Mo5Se8Te2 (Cm), sheet, 1 layer | r²SCAN+D3(BJ) | ionization potential (IP): 5.4 eV
Al₄CuCo₃ (#123), (110) face, film 6.0 angstroms in thickness | r²SCAN | work function Φ: 4.8 eV
Ir₅Zr (#10) | DFT-LDA | calculated bandgap: 0.0 eV
Al₂In₂N₃P (#156), (112̄0) face, film 6.8 angstroms in thickness | HSE | electron affinity (EA): 3.8 eV
FeLa₂LiO₆ (#148), lutetium dopant on a lanthanum site (Lu_{La}), 25% Lu doping | optB88-vdW (remark: not the ground state) | net μ_spin per cell: 6 μB | largest local spin magnetic moment μ_spin: 2.327 μB
ZnHg₄Se₂Te₃ (#44), (100) face, film 8.9 angstroms in thickness | r²SCAN+D3(BJ) | ionization potential (IP): 5.2 eV
Ga₂AsSb (#1), phosphorus dopant on an antimony site (P_{Sb}) (site 3 of 4), site fraction 1/8 | r²SCAN0 | calculated widest band gap in the vicinity of the Fermi level: 1.774 eV | calculated HOMO-LUMO energy gap ΔE_HL: 1.774 eV [measured: undoped GaAs0.5Sb0.5 (alloy, F-43m): band gap = 0.81 eV]
VB₂F₈ (#12), neutral interstitial fluorine (Fᵢ), 33 atoms per supercell | r²SCAN+D3(BJ) | net μ_spin per cell: 8 μB | largest local spin magnetic moment μ_spin: 2.451 μB
SrAuP (I41md), (100) surface, 6.4 Å film | SG4 (remark: doubtful: it includes the strain energy of another functional's geometry) | surface energy per unit area: 1.0 J/m^2
Zn₅HgS₆ (#156) | r²SCAN0 | calculated widest band gap in the vicinity of the Fermi level: 2.952 eV | calculated HOMO-LUMO energy gap ΔE_HL: 2.952 eV
Al₃Rh₇ (#12) | r²SCAN-L (remark: doubtful: it includes the strain energy of another functional's geometry) | ΔH_f: -0.6 eV/atom
Sn₂Pt₃ (#62) | PET-OMat-S (machine-learned potential) | ΔH_f: -0.4 eV/atom
CuAg₂Co (#160), (112̄0) face, film 4.1 angstroms in thickness | GGA-PBEsol | surface energy per unit area: 1.4 J/m^2
Ir₅WV₄ (#123), (101) face, film 10.8 angstroms in thickness | r²SCAN | avg. NN distance r_NN: 2.532 Å | slab thickness between the outermost nuclei: 9.920 Å | minimum nearest-neighbour distance: 2.381 Å
NiCu, (001) film, about 8 Å thick ({10-11} on the underlying hexagonal axes), with Co for the outermost Cu | GGA-PBEsol (remark: doubtful: the cells may differ in a second way, such as a distortion that only some of them made, so their differences needn't come from the stated change) | avg. NN distance r_NN: 2.418 Å | vertical distance between the top and bottom atoms: 5.917 Å | d_NN between a substituted site and the rest of the film: 2.381 Å
TaCoNi2 (I-4m2), (100) surface, 9.1 Å film | MS-PBEl | calculated bandgap: 0.0 eV
FeSn (Cmmm) | GGA-PBEsol | magnetization M: 0.8 Bohr magnetons per atom
BZrN₂Cl (#119) | HSE | calculated widest band gap in the vicinity of the Fermi level: 3.778 eV | calculated HOMO-LUMO energy gap ΔE_HL: 3.778 eV
W₆Ta₅Ti (#71), (001) face, film 13.6 angstroms in thickness | HSE | electronic density of states near the Fermi level (within about 0.2 eV): 0.774 states/eV per atom
Ni₃Pd₄Fe (#12), neutral iron-on-nickel antisite (Fe_{Ni}) (next to 4 Ni and 8 Pd), 32 atoms per supercell | GGA-PBEsol | average nearest-neighbor outward relaxation at the defect site: 0.000 Å | largest displacement of a host atom: 0.035 Å
Ti₅GeSb₂ (#140), (101) face, film 11.5 angstroms in thickness | HSE | electronic density of states near the Fermi level (within about 0.2 eV): 0.588 states/eV per atom
VO₂ (#2), (100) face, film 4.6 angstroms in thickness | HSEsol (remark: doubtful: this k-mesh is coarse for a metal) | electron affinity (EA): 3.9 eV
BeCs₄P₂ (#166), (112̄0) face, film 14.9 angstroms in thickness | PBEsol+D3(BJ) | electron affinity (EA): 1.7 eV
Rh₃Ti (#221), palladium dopant on a rhodium site (Pd_{Rh}), site fraction 1/24 | mBEEF | electronic density of states near the Fermi level (within about 0.4 eV): 0.766 states/eV per atom
In₅AgMg₄, film with its surfaces parallel to the (110) planes, roughly 9 angstroms thick | DFT-LDA | work function Φ: 4.2 eV
AlNi₄Y₂Si₃ (#115), neutral aluminum-on-silicon antisite (Al_{Si}) (4-fold site), 30 atoms per supercell | PBEsol+DMFT | largest screened d-shell local moment in the paramagnetic phase: 0.072 μB | largest instantaneous d-shell magnetic moment: 0.981 μB
Sr₂BaTeS₂ (#9) | HSE12s (remark: doubtful) | electron effective mass: 0.41 m₀
AgCoHf₄ (#123), copper dopant on a silver site (Cu_{Ag}), site fraction 1/4 | optPBE-vdW | electronic density of states near the Fermi level (within about 0.4 eV): 0.713 states/eV per atom | DOS spin polarization near E_F: -6.27 % | net μ_spin per cell: 2.018 μB | largest local spin magnetic moment μ_spin: 0.639 μB
Y₃As₂PO₁₂ (#21) | MACE-MPA-0 (machine-learned potential) | ω_max(Γ) of the simulation cell: 1039 cm^-1
VAlO₄ (#63), (110) face, film 4.5 angstroms in thickness | HSE | ionization potential (IP): 9.4 eV
HfCuGa (P-62m) | r²SCAN+SOC | electronic density of states near the Fermi level (within about 0.4 eV): 0.297 states/eV per atom
RaB2SnO6 (R-3), neutral B interstitial, 40-atom cell | GGA-PBEsol | net μ_spin per cell: 1 μB | largest local spin magnetic moment μ_spin: 0.493 μB